Calculated properties

Q: What does PBEsol (partly with r2SCAN force constants) + T-matrix and Boltzmann transport give for Se on C's site in 3C-SiC (space group F-43m) (charge +1, 1 unpaired electron, no free-carrier scattering, 1e20 defects/cm³) (remark: the same calculation in r2SCAN missed its lab check on dopants that give free carriers; the defect's scattering is probably a little low; leaves out scattering by the defect's spin or reorientation; may not be converged in the phonon mesh)?
A: The phonon thermal conductivity at 300 K with mean free paths limited to 20 nm by boundary scattering is 28.8 W/(m·K), the phonon thermal conductivity at 300 K with mean free paths limited to 100 nm by boundary scattering is 60.9 W/(m·K) and the phonon thermal conductivity at 300 K with mean free paths limited to 1000 nm by boundary scattering is 98.2 W/(m·K).